1. Ir2NiSn [P4/mmm]: SevenNet-0 (machine-learned potential) (remark: without LO-TO splitting) highest Γ-point phonon frequency 165 1/cm
2. VTe₅ [Cmcm, no. 63]: BEEF-vdW calculated bandgap energy 0.00 eV
3. Pb₃RuY₃Ge₂ [P6̄2m, no. 189]: r²SCAN volume per atom 23.8 Å3/atom
4. Fe2CoMn3 [P2/m], -1.5% biaxial strain in the (010) plane, other dimensions held: MEAM (force field) E_strain 6.419 meV atom⁻¹, half-trace of the in-plane stress tensor (compression negative) -6.010 GPa
5. Cd₃Be₂SSe₄ [I4̄m2, no. 119]: GW (G0W0@r²SCAN) calculated smallest valence-to-conduction band gap at the same k-point 2.185 eV
6. WRb₂ClI₂Br₃ [Fmm2, no. 42], +1% uniaxial strain along [100]: GGA-PBEsol volume per atom 33.2 Å3/atom
7. Cu2SrSnSe4 [I-42m]: GGA-PBEsol volume per atom 24.1 Å3/atom
8. SnInCuTeSe₃ [P1, no. 1], -2.4% uniaxial strain along [010]: HSE volume per atom 28.3 Å3/atom
9. BaZn2Si [Cmcm]: GGA-PBEsol lowest zone-center optical phonon frequency (negative if imaginary) 54.82 1/cm
10. CrCsAs₂S₇ [C2, no. 5]: LDA+U (remark: not the ground state) net magnetization 0.27 μ_B/atom
11. Zn₃Pb₃S₂Se₄ [P3̄m1, no. 164]: GGA-PBEsol heat of formation -0.45 eV atom⁻¹
12. WUN₄ [P4/mmm, no. 123], +1.5% biaxial strain in the (001) plane: r²SCAN lowest zone-center optical phonon frequency (negative if imaginary) -485.6 1/cm